Simulation summary

At the rVV10 level, trigonal TaVCSe2 in P3m1 shows a D(E) averaged from about 0.2 eV below to about 0.2 eV above E_F of 0.245 states/eV per atom, an arithmetic mean of the Voigt and Reuss shear moduli of 42.86 GPa, an isotropic Young's modulus in the Voigt–Reuss–Hill (VRH) scheme of 106.4 GPa, a stiffness matrix element C11 of 233.9 GPa, a stiffness matrix element C12 of 51.00 GPa and a stiffness matrix element C13 of 20.86 GPa.

At the DFT (PBEsol) level, the point defect V_Ni (q = 0) in orthorhombic Ni2Co in Immm (27-atom cell) shows a D(E) averaged from about 0.4 eV below to about 0.4 eV above E_F of 1.180 states/eV per atom, a spin polarization P close to the Fermi level of -64.59 %, a net spin magnetic moment per cell of 25.74 μB and a maximum spin magnetic moment on a single atom of 1.807 μB.